Computed values

| formula | case | theory | remark | core-level Ir 4f7/2 binding-energy shift (relative to Ir bonded to 9 C in gaseous Ir(MeCp)(chd), after adding the adsorbate-free surface's work function) [eV] | initial-state part of the Ir 4f7/2 shift (relative to Ir bonded to 9 C in gaseous Ir(MeCp)(chd), after adding the adsorbate-free surface's work function) [eV] | final-state (screening) part of the Ir 4f7/2 shift (relative to Ir bonded to 9 C in gaseous Ir(MeCp)(chd), after adding the adsorbate-free surface's work function) [eV] |
|---|---|---|---|---|---|---|
| Ir(111)-(2×2) with 0.25 ML of O in fcc sites | Ir atom (bonded to 5 C, and to O and 3 Ir of the surface) of intact adsorbed (1,3-cyclohexadiene)(methylcyclopentadienyl)iridium, coverage 0.98 per nm² | r²SCAN ΔSCF on r²SCAN+rVV10 geometries | not checked against measurements; partly dissociated, with a bond stretched by over 18%; a bond of the surface opens; less sure for a transition metal in a compound | 0.22 | 2.75 | -2.53 |